Q: What does optB88-vdW give for monoclinic Pb2SrO2I2 (space group C2/m, monoclinic) (ε_biax = +3% in the (001) plane)?
A: The calculated band gap is 2.32 eV.

Q: What does DFT-HSE06 give for AuCu2SbS4 (space group I-42m) (+2% uniaxial strain along [001], other dimensions held) (remark: doubtful)?
A: The calculated band gap is 0.52 eV.

Task: estimate the MS-B86bl result for Pd2AuAl (space group P4/mmm).
Answer: calculated band gap 0.00 eV

Task: estimate the B3LYP result for triclinic ordered Al0.75Ga0.25O (space group P1, triclinic).
Answer: calculated band gap 3.99 eV

Task: estimate the DFT-PBEsol result for tetragonal CdLi2Br4 (space group P-42m, tetragonal).
Answer: calculated band gap 3.09 eV

Q: What does DFT-HSE06 give for rhombohedral Sn4MgSe5 (space group R-3m, rhombohedral) (ε_biax = +1% in the (0001) plane)?
A: The calculated band gap is 0.00 eV.

Q: What does DD-PBE0 give for Ra2SeF2 (space group I4/mmm)?
A: The calculated band gap is 4.41 eV.

Task: estimate the HSEsol result for cubic RuNb2Ta (space group F-43m, cubic) (in the unit cell of TaV2Ru).
Answer: calculated band gap 0.00 eV

Task: estimate the WC result for orthorhombic Al5Ag3 (space group Cmm2, orthorhombic).
Answer: calculated band gap 0.00 eV

Task: estimate the RS-DDH result for tetragonal ordered Ba0.75Ca0.25Se (space group P4/mmm, tetragonal) (-1.5% axial strain in the [110] direction).
Answer: calculated band gap 3.12 eV

Q: What does DFT-HSE06 give for rhombohedral SnMgAsSb (space group R3m, rhombohedral)?
A: The calculated band gap is 0.62 eV.

Task: estimate the GW (G0W0@r2SCAN) result for rhombohedral ordered Hg0.4Zn0.6S (space group R3m, rhombohedral).
Answer: calculated band gap 1.49 eV

Task: estimate the vdW-DF-cx result for orthorhombic AuMo2 (space group Fmmm, orthorhombic).
Answer: calculated band gap 0.00 eV

Q: What does BEEF-vdW give for orthorhombic Pd4Ca2SiGeSb2 (space group Amm2, orthorhombic)?
A: The calculated band gap is 0.00 eV.

Q: What does DFT-HSE06 give for monoclinic InRb2CsBr4 (space group P2/m, monoclinic) (+2.4% axial strain in the [010] direction)?
A: The calculated band gap is 3.97 eV.

Task: estimate the rev-vdW-DF2 result for SiGeO4 (space group Cc).
Answer: calculated band gap 4.61 eV

Task: estimate the WC result for InGa2N3 (space group I-4m2).
Answer: calculated band gap 0.59 eV

Q: What does DFT-PBEsol give for tetragonal Mo2W2Si7Ge (space group I4mm, tetragonal) (3 GPa)?
A: The calculated band gap is 0.00 eV.

Task: estimate the DD-RSH-CAM result for tetragonal AlIn2P2As (space group I-4m2, tetragonal) (2 GPa).
Answer: calculated band gap 1.78 eV

Q: What does HISS give for trigonal Sc2LaNS2 (space group P-3m1, trigonal)?
A: The calculated band gap is 0.00 eV.

Task: estimate the rMS-RPBEl result for LuScTi4Co6 (space group I4/mmm).
Answer: calculated band gap 0.00 eV

Task: estimate the HISS result for Pt2Si (space group P-62m).
Answer: calculated band gap 0.00 eV

Q: What does rev-vdW-DF2 give for tetragonal Ta4Si3GeS4 (space group I-42m, tetragonal)?
A: The calculated band gap is 0.00 eV.

Q: What does RS-DDH+SOC give for monoclinic Al4GaInTe6 (space group Cm, monoclinic)?
A: The calculated band gap is 1.96 eV.

Q: What does DFT-HSE06 give for Mg3Rh2Au (space group Cmmm)?
A: The calculated band gap is 0.00 eV.

Task: estimate the LDA (VWN) result for tetragonal Pd6ZrSb (space group P4/mmm, tetragonal).
Answer: calculated band gap 0.00 eV

Q: What does WC give for trigonal K3Cl2Br (space group P-3m1, trigonal)?
A: The calculated band gap is 4.57 eV.

Q: What does DFT-HSE06 give for monoclinic In2GeBr2I2 (space group C2/m, monoclinic)?
A: The calculated band gap is 1.61 eV.

Q: What does DFT-HSE06 give for Na2LiAg3C6 (space group R32)?
A: The calculated band gap is 3.20 eV.

Task: estimate the DFT-r2SCAN result for orthorhombic AlPd2Pt (space group Fmmm, orthorhombic).
Answer: calculated band gap 0.00 eV

Task: estimate the HSE06+D3(BJ) result for monoclinic ordered In1.5Al0.5Te3 (space group Cm, monoclinic).
Answer: calculated band gap 0.23 eV

Task: estimate the DFT-HSE06 result for Hf2ZrNbN4 (space group Pmmm).
Answer: calculated band gap 0.00 eV